Calculated properties

double perovskite Sm2MgIrO6 | DFT-r2SCAN | samarium phonon band centre: 131 cm^-1 | magnesium phonon band centre: 349 cm^-1 | iridium phonon band centre: 193 cm^-1 | oxygen phonon band centre: 425 cm^-1
AsTe (Fm-3m, cubic) | r2SCAN+rVV10 | arsenic phonon band centre: 103 cm^-1 | tellurium phonon band centre: 89 cm^-1
SrAl2P2 (P6_3/mmc, hexagonal) | DFT-r2SCAN | strontium phonon band centre: 124 cm^-1 | aluminum phonon band centre: 272 cm^-1 | phosphorus phonon band centre: 265 cm^-1
Cs4Mn3Cl10 (I4/mmm, tetragonal) | r2SCAN+U+rVV10 | cesium phonon band centre: 61 cm^-1 | manganese phonon band centre: 146 cm^-1 | chlorine phonon band centre: 144 cm^-1
tetragonal TlS (I4/mcm) | r2SCAN+rVV10 | thallium phonon band centre: 59 cm^-1 | sulfur phonon band centre: 197 cm^-1
cubic spinel Zn2GeO4 | DFT-r2SCAN | zinc phonon band centre: 181 cm^-1 | germanium phonon band centre: 291 cm^-1 | oxygen phonon band centre: 456 cm^-1
CaMn7O12 (Im-3) | r2SCAN+U | average phonon frequency ⟨ω⟩: 342 cm^-1 | θD (from mean phonon frequency): 656 K | largest phonon band gap: 0 cm^-1 | zero-point energy: 63.6 meV atom⁻¹ | mass-specific isochoric heat capacity at 298 K: 0.634 J g⁻¹ K⁻¹
beta-CdC2O4 | DFT-r2SCAN | cadmium phonon band centre: 120 cm^-1 | carbon phonon band centre: 968 cm^-1 | oxygen phonon band centre: 515 cm^-1
Bi2NiO6 (Pnnm, orthorhombic) | r2SCAN+U | bismuth phonon band centre: 147 cm^-1 | nickel phonon band centre: 236 cm^-1 | oxygen phonon band centre: 405 cm^-1
MgTa2O6 (Pmn21) | DFT-r2SCAN | magnesium phonon band centre: 281 cm^-1 | tantalum phonon band centre: 178 cm^-1 | oxygen phonon band centre: 455 cm^-1
KCu2NbS4 (Ama2, orthorhombic) | DFT-r2SCAN | potassium phonon band centre: 65 cm^-1 | copper phonon band centre: 135 cm^-1 | niobium phonon band centre: 232 cm^-1 | sulfur phonon band centre: 251 cm^-1
Cs2PtH6 (Fm-3m, cubic) | DFT-r2SCAN | cesium phonon band centre: 54 cm^-1 | platinum phonon band centre: 89 cm^-1 | hydrogen phonon band centre: 1110 cm^-1
Ca6ZrS8 (Fm-3m, cubic) | DFT-r2SCAN | calcium phonon band centre: 185 cm^-1 | zirconium phonon band centre: 156 cm^-1 | sulfur phonon band centre: 225 cm^-1
Ag6PdF12 (R-3, rhombohedral) | DFT-r2SCAN | average phonon frequency ⟨ω⟩: 192 cm^-1 | θD (from mean phonon frequency): 369 K | largest phonon band gap: 79 cm^-1 | zero-point energy: 35.7 meV atom⁻¹ | mass-specific isochoric heat capacity at 298 K: 0.439 J g⁻¹ K⁻¹
Sr2Cu2O5 (Pbam, orthorhombic) | DFT-r2SCAN | average phonon frequency ⟨ω⟩: 280 cm^-1 | θD (from mean phonon frequency): 538 K | largest phonon band gap: 0 cm^-1 | zero-point energy: 52.1 meV atom⁻¹ | mass-specific isochoric heat capacity at 298 K: 0.494 J g⁻¹ K⁻¹
CrW2Te2Se4 (Pc) | r2SCAN+rVV10 | average phonon frequency ⟨ω⟩: 171 cm^-1 | θD (from mean phonon frequency): 328 K | largest phonon band gap: 23 cm^-1 | zero-point energy: 31.8 meV atom⁻¹ | mass-specific isochoric heat capacity at 298 K: 0.212 J g⁻¹ K⁻¹